N₂H₄ on EtCp-precovered Rh(111) (1.9 EtCp/nm²) (cell cross-section 1.57 nm^2) was studied in optB88-vdW//rev-vdW-DF2 (remark: the same calculation in rev-vdW-DF2 missed its lab check on clean surfaces; the clean surface's cell may differ in width), where its change in adsorption energy from the clean surface (positive if weaker) equals 0.37 eV.
Within optB88-vdW//rev-vdW-DF2, SiH₃Cl adsorbed on the N(CH₃)₂-precovered Si-terminated NbSi₂(10-12) surface (3.9 N(CH₃)₂/nm²) (cell cross-section 1.53 nm^2) (remark: the same calculation in rev-vdW-DF2 missed its lab check on clean surfaces; an adsorbed state may be short-lived; it binds differently on the clean surface) is found to have a change in adsorption energy from the clean surface (positive if weaker) of 0.42 eV.
Within optB88-vdW//rev-vdW-DF2, NH₂NH(ads) on (CH₃)₃CN-precovered Mo(321) with a (CH₃)₃CN areal density of 3.0 × 10^14 cm⁻² (cell cross-section 1.67 nm^2) (remark: the same calculation in rev-vdW-DF2 missed its lab check on clean surfaces; the layer rearranges into a lower form than its reference; the search may have missed a lower arrangement of the layer; the clean surface's cell may differ in width) is found to have a change in adsorption energy from the clean surface (positive if weaker) of 0.32 eV.
Within RPBE//rev-vdW-DF2, atomic N adsorbed on Ru(0001) precovered with 0.6 cymene per nm² (1.59 nm² cell, cymene: p-cymene) (remark: the same calculation in rev-vdW-DF2 missed its lab check on clean surfaces; the clean surface's cell may differ in width) is found to have a change in adsorption energy from the clean surface (positive if weaker) of -0.05 eV.
SiH₂I on the Si-terminated (112) surface of tetragonal MoSi₂ bearing 2.4 (CH₃)₃CN species per nm² (cell cross-section 1.65 nm^2) was studied in optB88-vdW//rev-vdW-DF2 (remark: the same calculation in rev-vdW-DF2 missed its lab check on clean surfaces; the clean surface's cell may differ in width), where its change in adsorption energy from the clean surface (positive if weaker) equals 0.29 eV.
TaBr₅/Si-terminated TaSi₂(10-12) with an H precoverage of 13.8 nm⁻² (cell cross-section 1.53 nm^2) was studied in r²SCAN+rVV10//rev-vdW-DF2 (remark: the same calculation in rev-vdW-DF2 missed its lab check on clean surfaces; it may split as it lands; an adsorbed state may be short-lived; the clean surface was searched harder than the layer; it binds differently on the clean surface), where its change in adsorption energy from the clean surface (positive if weaker) equals 1.06 eV.
Within optB88-vdW//rev-vdW-DF2, the SiH₃N(CH₃)₂ adsorbate on the NiSi(111) slab with mixed Ni–Si termination and a pre-existing Cl adlayer of 6.9 atoms/nm² (cell cross-section 1.16 nm^2) (remark: the same calculation in rev-vdW-DF2 missed its lab check on clean surfaces; an adsorbed state may be short-lived; it may split as it lands) is found to have a change in adsorption energy from the clean surface (positive if weaker) of 0.43 eV.
Within RPBE//rev-vdW-DF2, SiH₃Cl on the Si-terminated tetragonal WSi₂(112) surface at an initial O coverage of 12.9 atoms/nm² (cell cross-section 1.24 nm^2) (remark: the same calculation in rev-vdW-DF2 missed its lab check on clean surfaces; the surface itself rearranges; it may split as it lands; may include a further rebuilding of the surface; it binds differently on the clean surface) is found to have a change in adsorption energy from the clean surface (positive if weaker) of 0.01 eV.
Within RPBE//rev-vdW-DF2, Si₂Cl₆ adsorbed on the Co/Si-terminated (100) surface of CoSi at an acetylacetonate precoverage of 2.6 nm⁻² (1.56 nm² cell, acac: acetylacetonate) (remark: the same calculation in rev-vdW-DF2 missed its lab check on clean surfaces; an adsorbed state may be short-lived; the clean surface's cell may differ in width; it binds differently on the clean surface) is found to have a change in adsorption energy from the clean surface (positive if weaker) of 0.11 eV.
the CH₃C(C)NC adsorbate on the CoAl(110) slab with mixed Al–Co termination and a pre-existing I adlayer of 2.2 atoms/nm² (cell cross-section 0.91 nm^2) was studied in optB88-vdW//rev-vdW-DF2 (remark: the same calculation in rev-vdW-DF2 missed its lab check on clean surfaces; the program warned about an electronic state), where its change in adsorption energy from the clean surface (positive if weaker) equals -0.07 eV.
Within RPBE//rev-vdW-DF2, C₆H₆ on Ru/Si-terminated RuSi(110) (CsCl type) with 14.4 Si/nm² precoverage (cell cross-section 0.97 nm^2) (remark: the same calculation in rev-vdW-DF2 missed its lab check on clean surfaces; it binds differently on the clean surface) is found to have a change in adsorption energy from the clean surface (positive if weaker) of -0.43 eV.
atomic H adsorbed on Si-terminated C54-TiSi2(111) precovered with 1.7 C6H6 per nm² (cell cross-section 1.82 nm^2) was studied in rev-vdW-DF2 (remark: this method missed its lab check on clean surfaces; the clean surface's cell may differ in width), where its change in adsorption energy from the clean surface (positive if weaker) equals 0.01 eV.
Within RPBE//rev-vdW-DF2, Cu(Me-amd) adsorbed on Al-terminated θ-CuAl2(001) precovered with 6.8 CH3 per nm² (1.46 nm² cell, Me-amd: N,N'-dimethylacetamidinate) (remark: the same calculation in rev-vdW-DF2 missed its lab check on clean surfaces; the surface itself rearranges; the layer rearranges into a higher form than its reference, and a lower one may exist; an adsorbed state may be short-lived) is found to have a change in adsorption energy from the clean surface (positive if weaker) of 1.95 eV.
Within r²SCAN+rVV10//rev-vdW-DF2, Al(CH3)3 adsorbed on Al-terminated γ-TiAl(110) precovered with 3.7 CH3CH(CH3)O per nm² (cell cross-section 1.37 nm^2) (remark: the same calculation in rev-vdW-DF2 missed its lab check on clean surfaces; an adsorbed state may be short-lived; it may split as it lands; the search may have missed a lower arrangement of the layer; the slab's lower magnetic state isn't used; it binds differently on the clean surface) is found to have a change in adsorption energy from the clean surface (positive if weaker) of 0.79 eV.
AlH(CH₃)₂ adsorbed on (110)-oriented, Al/Rh-terminated RhAl after prior adsorption of 3.0 PF₃ per nm² (cell cross-section 1.01 nm^2) was studied in RPBE//rev-vdW-DF2 (remark: the same calculation in rev-vdW-DF2 missed its lab check on clean surfaces; a bond is so stretched that an adsorbate may be little more than its pieces), where its change in adsorption energy from the clean surface (positive if weaker) equals 0.61 eV.
Within optB88-vdW//rev-vdW-DF2, AlH3(N(CH3)3) adsorbed on Al-terminated Al3Ta(110) precovered with 8.6 CH3O per nm² (1.4 nm² cell) (remark: the same calculation in rev-vdW-DF2 missed its lab check on clean surfaces; an adsorbed state may be short-lived; it may split as it lands; the layer has a lower arrangement that the search missed; it binds differently on the clean surface) is found to have a change in adsorption energy from the clean surface (positive if weaker) of 1.05 eV.
Within optB88-vdW//rev-vdW-DF2, SiH3Cl adsorbed on Si-terminated CoSi2(111) precovered with 4.0 (Cp) per nm² (1.49 nm² cell) (remark: the same calculation in rev-vdW-DF2 missed its lab check on clean surfaces; the layer has a lower arrangement that the search missed; the clean surface's cell may differ in width) is found to have a change in adsorption energy from the clean surface (positive if weaker) of -0.14 eV.